Simulation summary

O dangling bond (backed by one Si) near the interface of SiO2 on Si0.75Ge0.25(001) strained to Si, z = 5.4 Å into amorphous SiO2, with z = 0 at interface 1; r²SCAN (remark: one site in one model; shallow levels aren't counted); charge state with the lowest formation energy at every Fermi level in the Si0.75Ge0.25 gap: -1 e
B on Si's site with added H near the interface of HfO2/SiO2 on Si0.75Ge0.25(001) strained to Si, 3.1 Å into the Si0.75Ge0.25 from interface 1, the upper (001) face of Si0.75Ge0.25 against SiO2; TASK (remark: one site in one model; shallow levels aren't counted); charge state with the lowest formation energy at every Fermi level in the Si0.75Ge0.25 gap: 0.00 e